Computed values

Crystal	Space group	Case	Theory	Longitudinal modulus, as AMSET was given it [GPa]
Ba3Sn2	P43212	-	strained cells' stresses (r²SCAN+rVV10)	53
Si3As4	P-43m	-	strained cells' stresses (r²SCAN+rVV10)	131
MgZn2Se3	Imm2	-	strained cells' stresses (r²SCAN+rVV10)	93
ZnCN2	I-42d	-	strained cells' stresses (r²SCAN+rVV10)	112
Mg3In2Se6	R3	-	strained cells' stresses (r²SCAN+rVV10)	55
BeCdSi2P4	I-4	-	strained cells' stresses (r²SCAN)	164
PbSb2Te4	R-3m	temperature: 600, carriers: holes, doping: 19	strained cells' stresses (r²SCAN+rVV10)	62
AgMg2InSe4	Pmn21	temperature: 600, bands: hse06, carriers: electrons, doping: 19	strained cells' stresses (r²SCAN+rVV10)	71
Sc3InS6	R3	-	strained cells' stresses (r²SCAN)	132
Cd2BeTe3	Cc	-	strained cells' stresses (r²SCAN+rVV10)	74
CuZn2AlS4	I-42m	temperature: 300, carriers: electrons, doping: 19	strained cells' stresses (r²SCAN+rVV10)	135
OsSbTe	P21/c	-	strained cells' stresses (r²SCAN+rVV10)	251